Calculated properties

Crystal  Space group  System  Method  Remark  Result
free pair of neutral ruthenium and gold atoms  -  collision: head-on, energy: CM frame, electronic state: lowest found  scalar-relativistic ωB97M-V  not checked against measurements  minimum interatomic separation R_min in a collision at 1 eV 1.995 Å; minimum interatomic separation R_min in a collision at 3 eV 1.896 Å; minimum interatomic separation R_min in a collision at 10 eV 1.706 Å; minimum interatomic separation R_min in a collision at 30 eV 1.476 Å; minimum interatomic separation R_min in a collision at 100 eV 1.207 Å; minimum interatomic separation R_min in a collision at 300 eV 0.972 Å
added Pb atom in a-Al2O3  -  charge state q = +3, electron chemical potential at midgap, average over the cells' most stable sites  r²SCAN+rVV10 on r²SCAN geometries  not checked against measurements; a learned potential made the glass; charge or spin leaves the guest in some cells; the glass settled further in some cells  incorporation energy with respect to bulk Pb 4.26 eV; solution energy relative to an isolated Pb atom 1.16 eV
LaNiIn  P-62m  cell and coordinates from the r²SCAN meta-GGA  r²SCAN+SOC  -  (ρ₀λ)_a, constant mean free path 23.4 ×10⁻¹⁶ Ω m²; ρλ along the c axis at constant λ 10.9 ×10⁻¹⁶ Ω m²; resistivity scaling figure of merit ρλ (constant-λ approximation, from orientation-averaged σ) 16.9 ×10⁻¹⁶ Ω m²
Hf0.5Zr0.5O2:Ba (3.12 cat%) in the monoclinic P21/c phase with compensating V_O on 1.56% of sites  -  Zr16Hf15BaO63 SQS supercell, one configuration, matched to the polar phase's (001) plane at -2% biaxial strain, own lowest-energy orientation  DFT-r2SCAN  not checked against measurements  mean strain-clamped static permittivity, electronic plus ionic 18.3; clamped out-of-plane static dielectric constant with the long axis normal to the film and the 2-fold axis in-plane 16.1; average high-frequency dielectric constant ε_∞ 4.73; smallest principal static relative permittivity, strain-clamped 15.5; intermediate principal static dielectric constant (strain-clamped) 19.6; highest principal static relative permittivity at constant strain 19.9
second intermediate in the aqueous cleavage of the Si-O bond of SiH2(OSiH3)-OSiH3 (a cluster model of hydrogen silsesquioxane) by HF with H3O⁺  -  3 further explicit waters, etchant at 1 mol/L, its parts already together, associative path; at this point: adduct  B3LYP-D4/C-PCM  -  distance between the central Si and the leaving O 1.660 Å; new Si–F bond length 1.659 Å; ∠(new ligand–central atom–leaving group) 100 °
interstitial H in amorphous InGaZnO4  -  168-atom sample no. 1  r²SCAN + transition-state theory  a learned potential made the glass; the activation energy is too high, to judge by measurements  log10 D (cm²/s) at 100 °C, q = +1 -16.5; log10 D (cm²/s) at 200 °C, q = +1 -13.3; log10 D (cm²/s) at 300 °C, q = +1 -11.2; log10 D (cm²/s) at 400 °C, q = +1 -9.7
hydrogenated amorphous silicon carbonitride (a-SiCN:H, 39 at.% H, Si36N22C28H54 cell)  -  reaction Si-N + H2O → Si-OH + H-N of one molecule with one Si-N bond, single representative site, d(Si–N) = 1.77 Å, attacked Si coordination: 1 N + 3 C, leaving N coordination: 3 Si, ∠Si–N–Si = 113° and 119° to the breaking bond  r²SCAN+rVV10  the glass is a bond-switching model  ZPE correction to the energy of the reactant complex (relative to the isolated molecule and pristine glass) 0.05 eV; ZPE correction to the barrier measured from the separated reactants (free gas and empty glass) -0.04 eV; ZPE correction to the reaction energy (from the gas-phase molecule and pristine glass) 0.12 eV
aqueous [Cu(CH4N2S)(H2O)5]²⁺  -  octahedral, doublet, ligand bound by 1 S; ligand, in any protonation state: thiourea  B3LYP-D4/C-PCM with no outer waters  a structure keeps a stray imaginary mode  bond length between Cu and the ligand S atom 2.339 Å; shortest bond distance between copper and an aqua ligand 2.050 Å; longest Cu–OH2 bond length 2.368 Å